DFT results

Fe$_{3}$CoGa (space group Cm)
functional: PBEsol+DMFT at 600 K with a fixed double counting
share of the density of states projected onto magnetic ions at the poorer gap edge in dynamical mean-field theory (0 if there is no gap or a wide band sets it): 0.00 %
site-averaged persistent magnetic moment μ_Fe in DMFT: 1.88 μB

Hf3GeO8 (space group I-42m)
functional: evGW0 from r²SCAN
minimum direct band gap (evGW0): 7.40 eV